We ran LAK on r2SCAN geometries on an O atom (bonded to 2 In and 1 Ga; 3.92 Å from the defect) at interstitial H (charge -1; as H on metal; nearest metals Zn at 1.7 Å, In at 2.0 Å, Ga at 2.4 Å, Zn at 3.0 Å and Ga at 3.1 Å) in amorphous InGaZnO4 quenched at 3 K/ps (remark: such values missed their lab check; a learned potential made the glass; usually not the lowest form at this charge; the sign means little, as η is near 1) and found that its ¹⁷O C_Q is -4.13 MHz.